Simulation summary

PBE+D3(BJ) gives Ta substituting for W in WVS4 in P-6m2 (1 in 4) an average DOS within approximately ±0.4 eV of the Fermi level of 0.398 states/eV per atom, an electron spin polarization in an energy window around E_F of -18.32 %, a total magnetization of the cell of 3.196 μB and a largest on-site spin moment of 0.672 μB.